First-principles data

monoclinic RuIrTe4 (P2/m), 193Ir Mössbauer spectrum by r2SCAN => quadrupole splitting (QS) at the Ir site -1.63 mm/s, EFG Vzz (Ir) -9.94 ×10²¹ V/m², asymmetry parameter η of the Ir EFG tensor 0.62
Na3AuH4 (Pmn21), 197Au Mössbauer spectrum by r2SCAN => quadrupole splitting (QS) at the Au site -1.05 mm/s, EFG Vzz (Au) -8.79 ×10²¹ V/m², asymmetry parameter η of the Au EFG tensor 0.89